Calculated properties

According to RPBE//rev-vdW-DF2, Si3H8(a) → SiH3SiH2(a) + SiH3(a) on Si-terminated CoSi2(111) with 6.3 adsorbed CH2CHCH2 per nm² (1.12 nm² of surface per periodic cell) (remark: the surface itself rearranges; the layer rearranges into a higher form than its reference, and a lower one may exist; the search may have missed a lower arrangement of the layer; no saddle, and the path may rise further) has a highest energy on the proposed pathway, referenced to products adsorbed on separate slabs of 0.50 eV.